Task: estimate the r²SCAN result for ScPd2Ga [P4/mmm].
Answer: lattice parameter a 3.289 Å, length of lattice vector c 5.977 Å, calculated density 8.409 g/cm³ and average nearest-neighbor distance ⟨dNN⟩ 2.741 Å